Formula & Symmetry & Functional & Mass density [g/cc] & Energy above the convex hull of competing phases [meV/atom] & Cohesive energy [eV/atom] & N(E$_F$) [per eV per atom] \\
\hline
Y$_3$Sc$_2$Sn$_3$ & P6$_3$/mcm & r²SCAN & 5.63 & -9 & 4.61 & 0.50 \\